SnZrTiS6, isolated sheet | HSE03 | calculated minimum direct band gap 1.662 eV
orthorhombic Mg2ZnO3 (Pmmm), at 3 GPa | vdW-DF-C09 | calculated minimum direct band gap 2.729 eV